| Compound | System | Functional | Result |
|---|---|---|---|
| AlN | point defect Os_Al, net charge -1, S = 1 spin state, roughly trigonal (C_3v) | PBEsol on HSE06 geometries | total net spin on aluminum atoms 0.25 electrons; total net spin on nitrogen atoms 0.56 electrons; total net spin on osmium atoms 1.19 electrons |
| corundum (Al2O3) | point defect Pb_Al, defect charge 0, electron spin 1/2, point symmetry ~C3 | DD-PBE0 on HSE06 geometries | total net spin on aluminum atoms -0.01 electrons; total net spin on oxygen atoms 0.66 electrons; total net spin on lead atoms 0.35 electrons |